DFT results

Calculations on a neutral H interstitial in NbWIrO9 (P3) (36-atom cell) with r2SCAN yield a maximum host-atom displacement of 0.310 angstrom.
Calculations on Y6BSe3S2(010) (C2/m, no. 12) (5.9 Å film) with rev-vdW-DF2 yield a work function φ of 3.01 eV.
Calculations on ScCr2Pd9 (P4/mmm, no. 123) with mTASK (remark: not the ground state) yield a near-Fermi-level density of states (DOS, window half-width ≈ 0.4 eV) of 0.912 states/eV per atom, a spin polarization ratio near the Fermi energy of 38.72 % and a maximum spin magnetic moment on a single atom of 3.924 μB.
With r2SCAN, we obtain for Cu replacing Rh (9-fold site) in YRh4Ga6 (P-6m2, no. 187) (1 in 12) a length of lattice vector a of 7.346 angstrom, a lattice constant c of 3.780 angstrom, an avg. dopant–NN distance (9 neighbors) of 2.584 angstrom and a volumetric strain based on volume per atom of -0.365 %.
With PBEsol, we obtain for a (110) film of Cr3Pd2 (about 8 Å thick, with V for the outermost Cr) a near-Fermi-level density of states (DOS, window half-width ≈ 0.2 eV) of 0.982 states/eV per atom.
With HSE06, we obtain for Br substituting for O (site 5 of 5) in BaIrO3 (C2/c) (1 in 18) (remark: doubtful: it includes the strain energy of another functional's geometry) a ΔE_sub of 2.52 eV.
Calculations on ZrGeO4 (I41/amd) with PBEsol yield a m_e* of 0.57 m₀.
Calculations on Hf2Mn3Ge4 (Fmmm, no. 69) with LDA (remark: doubtful: it includes the strain energy of another functional's geometry) yield an E_form of -0.40 eV per atom.
Calculations on Fe2Co3Ni3 (P-4m2, no. 115) with PBEsol yield a length of lattice vector a of 3.506 angstrom and a lattice constant c of 6.886 angstrom.
With HSE06, we obtain for a nanosheet of Sn2S3 (P21/m, no. 11) (1 layer) an electron affinity (EA) of 4.40 eV. As measured, Sn2S3 (Pnma) has an electron affinity of 3.56 eV (single crystal, 300 K, XPS and IPES).
Calculations on a (10-10) film of La3In2Ge (about 9 Å thick (on the ordered crystal's own axes), with Ga for the outermost In) with PBEsol yield a near-Fermi-level density of states (DOS, window half-width ≈ 0.2 eV) of 0.740 states/eV per atom.
Calculations on GdCo2Ge2 (I4/mmm, no. 139) with PBEsol yield a length of lattice vector a of 3.909 angstrom and a lattice constant c of 10.08 angstrom. In experiments on it, a = 3.996, c = 10.096 Å (CeAl2Ga2 type).
Calculations on SrY4In5(101) (P4/mmm, no. 123) (11.1 Å film) with r²SCAN+SOC (remark: doubtful) yield a near-Fermi-level density of states (DOS, window half-width ≈ 0.2 eV) of 0.738 states/eV per atom.
Calculations on Sn7GeSi6C2 (Pm, no. 6) with SevenNet-l3i5 (machine-learned potential) yield an E_form of 0.40 eV per atom.
Calculations on Mg replacing Zn (site 2 of 2) in Cu13Zn3 (P-6m2, no. 187) (1 in 9) with HSE06 yield a near-Fermi-level density of states (DOS, window half-width ≈ 0.4 eV) of 0.221 states/eV per atom.
Calculations on Rb2CdF4(001) (I4/mmm, no. 139) (6.9 Å film) with PBEsol yield an electron affinity (EA) of 1.74 eV.
Calculations on Na replacing Cd in Cu2CdGeSSe3 (P1, no. 1) (1 in 5) with r²SCAN+SOC (remark: doubtful: it includes the strain energy of another functional's geometry) yield a ΔE_sub of -0.54 eV.
With HISS, we obtain for the (100) surface of Pt4Pd4Bi (I4/mmm) (16.9 Å film) (remark: doubtful: it includes the strain energy of another functional's geometry) a surface energy γ of 1.57 J m⁻².
Calculations on a slab cut parallel to the (110) plane of Ti3TaNb (about 10 Å thick (on the ordered crystal's own axes), with Hf for the outermost Nb) with PBEsol yield a work function φ of 3.55 eV.
Calculations on TaSn2(101) (I4/mcm, no. 140) (10.8 Å film) with r2SCAN yield a surface energy γ of 1.06 J m⁻².
Calculations on Ga5N2P2As(100) (Imm2, no. 44) (7.3 Å film) with HSE06 yield an ionization potential of 5.01 eV.
With PBEsol, we obtain for neutral interstitial O in SrW4O12 (Im-3m, no. 229) (34-atom cell) a near-Fermi-level density of states (DOS, window half-width ≈ 0.4 eV) of 0.368 states/eV per atom.
Calculations on Ta8W(100) (I4/mmm, no. 139) (4.9 Å film) with HSE06 yield a work function φ of 3.72 eV.
Calculations on Zr substituting for Ta in TiTaSn4 (I4/mcm) (1 in 4) with r²SCAN+SOC yield a ΔE_sub of -0.61 eV.